Calculated properties

With r2SCAN+rVV10, we obtain for polar orthorhombic (Pca21) HfO2 with Sc on 12.5% of the cation sites and Ta on 12.5% of the cation sites (stress-free, one quasi-random Hf24Sc4Ta4O64 cell) an average Bader charge per Sc atom of 2.13 e, an average Bader charge per Hf atom of 2.73 e, an average Bader charge per Ta atom of 3.04 e and an average Bader charge per O atom of -1.35 e.
With PBE0-D3(BJ)/SMD//B3LYP-D4 with 12 explicit outer waters, we obtain for the dissociation of [WO2F3(H2O)]⁻ into [WO2F3(OH)]²⁻ and H⁺ in water (remark: the same calculation in ωB97M-V/SMD missed its lab check; the method's mean absolute error on like measurements is 2.2 log units) a pK_a at 25 °C of 4.0.
Calculations on a freestanding [100]-oriented nanowire, 1.01 nm in diameter, of W (Im-3m, #229) (16 atoms per unit cell) with RPBE on rescaled r2SCAN geometries yield a Fermi-level DOS per atom of 1.01 states/(eV atom).
With transition-state theory on HSE06-D3(BJ)//r2SCAN+rVV10, we obtain for the reaction O-[C6H15Si]* + Ru(EtCp)2 → O-Ru(EtCp)* + [C6H15Si]EtCp (Ru(EtCp)2 = bis(ethylcyclopentadienyl)ruthenium) at a full inhibitor layer of butyl(dimethylamino)dimethylsilane (bound by SiMe2(nBu)(NMe2) + H* → SiC6H15* + C2H7N; 2.1 per nm²), less one molecule per cell, on a-SiO2 with a surface OH coverage of 4.1 per nm² (lateral cell area 1.45 nm², under 10 Pa of gas) (remark: not checked against measurements; a higher saddle may lie on the way; from a constrained structure, not a true saddle; one patch of a glass that a learned potential made; the slab has a lower form; with estimated vibrations) a log10(k/s⁻¹) from the adsorbed state at 250 °C of -29.7.
With rev-vdW-DF2, we obtain for SiI4 adsorbed on Si-terminated TiSi(210) (axes b < c < a) (remark: an adsorbate has partly split; some starts fell apart, so it may be short-lived) a d_min(I–Ti), adsorbate I to surface Ti of 2.80 Å, a shortest adsorbate-surface Si-Si bond length of 2.42 Å, a d_min(I–Si), adsorbate I to surface Si of 3.12 Å and a longest I–Si bond in the adsorbed species of 3.03 Å.
Calculations on the reaction O-H* + HfI4 → O-HfI3* + HI on a-TiO2 with a surface OH coverage of 4.1 per nm² (lateral cell area 1.46 nm², under 10 Pa of gas) with transition-state theory on r2SCAN+rVV10 (remark: this method missed its lab check on sticking probabilities; one patch of a glass that a learned potential made) yield a log10 of the net rate per site in s⁻¹ at 150 °C, ignoring competing reactions of 4.0, a log10 of the net rate per site in s⁻¹ at 250 °C, ignoring competing reactions of 3.9, a log10 of the net rate per site in s⁻¹ at 350 °C, ignoring competing reactions of 3.9 and a log10 of the net rate per site in s⁻¹ at 450 °C, ignoring competing reactions of 3.9.
With PBEsol + Landauer transport, we obtain for the hcp Ru(0001) / C2/m CuAl(010) junction (listed from the bottom up, matched at 11:1 surface cells, strained by up to 2.7%, each crystal's close-packed rows turned from the last one's by 5°) (remark: the same calculation in r2SCAN missed its lab check on sharp joins of pure metals; an idealized interface; a lower structure may exist) an area-specific resistance of 3.70 fΩ m², a mean probability of electron backscattering into the lower Ru for incidence from that side of 87.6 %, a mean backscattering probability for electrons from the upper CuAl of 67.2 % and a Landauer conductance per unit area of 0.2092 ×10¹⁵ S/m².
With scalar-relativistic CCSD(T), we obtain for a free pair of neutral calcium and iodine atoms (zero of energy at infinitely separated atoms, lowest electronic state obtained) (remark: not checked against measurements) an interaction potential at an internuclear distance of 0.7 Å of 629.4 eV, an interaction potential at an internuclear distance of 0.8 Å of 404.6 eV, an interaction potential at an internuclear distance of 0.9 Å of 272.4 eV, an interaction potential at an internuclear distance of 1 Å of 188.6 eV, an interaction potential at an internuclear distance of 1.1 Å of 131.1 eV and an interaction potential at an internuclear distance of 1.2 Å of 90.79 eV.